Calculated properties

With r2SCAN+rVV10 with HSE06 band edges, we obtain for Pm-3m TiTc(110) on Cmcm Gd3NbO7(100) (remark: this method failed a lab check: a barrier's change between two metals on one substrate; 4f levels left out) an electron barrier of 0.303 eV and a hole barrier of 3.96 eV. Calculations on amorphous Al0.8Ca0.2O1.02N0.25 in contact with gallium nitride with r2SCAN with hybrid band edges (remark: a learned potential made the glass) yield a hole barrier of 0.390 eV. Calculations on a fcc cobalt (100)/cubic hafnium nitride (100) junction with r2SCAN+rVV10 yield a work of separation of 3.01 J/m², a shortest distance across of 2.13 Å and a contact potential of 2.18 eV. With r2SCAN+rVV10, we obtain for a monoclinic niobium pentoxide (100)/chalcopyrite silver aluminum telluride (101) junction a work of separation of 0.595 J/m², a shortest distance across of 1.73 Å and an interface dipole of -0.530 eV.